Computed values

With DFT-PBEsol, we obtain for Ti$_{2}$VAu in P4$_{2}$/mmc a density of states within about 0.2 eV of the Fermi level of 0.792 states/eV per atom, a shear modulus (Hill average) of 92.37 GPa, a Young's modulus (Hill average) of 234.9 GPa, an elastic constant C11 of 316.9 GPa, an elastic constant C12 of 91.08 GPa and an elastic constant C13 of 94.72 GPa.

With DFT-PBEsol, we obtain for L12 ZrIr3 in Pm-3m (at 2 GPa) a density of states within about 0.2 eV of the Fermi level of 0.679 states/eV per atom, a mean Fermi velocity of 5.246 10⁵ m/s, a shear modulus (Hill average) of 170.5 GPa, a Young's modulus (Hill average) of 432.3 GPa, an elastic constant C11 of 459.3 GPa and an elastic constant C12 of 235.4 GPa.